TiHf3O8 (Amm2); r²SCAN; volume per atom 10.8 A^3/atom
SnGe3 (P-6m2), (0001)-plane biaxial strain: +2%; GFN1-xTB (tight binding); volume per atom 27.0 A^3/atom
Mn2LuCsO6 (P-6m2); GGA-PBE; volume per atom 13.1 A^3/atom
NaLiCr2F8 (Immm); GGA-PBEsol; volume per atom 11.8 A^3/atom